Calculated properties

Compound, Symmetry, System, Method, Remark, Result
monoclinic CdZnW2O8, P2, (100) in-plane biaxial strain of -0.8%, PET-MAD-S 1.6 (machine-learned potential), -, volume 11.7 Å³/atom
hexagonal LaOs3Pb2, P6/mmm, -, RPBE, doubtful, net magnetic moment 0.10 μB/atom
orthorhombic HfPtSi2, Pmn2_1, "+3% (100) biaxial strain, out-of-plane dimension fixed", PBE, -, calculated band gap 0.00 eV
inverse perovskite Ca3SnO, -, +1.5% uniaxial strain parallel to [001], LDA, -, lowest optical phonon at the zone centre (negative if imaginary) 115.7 cm⁻¹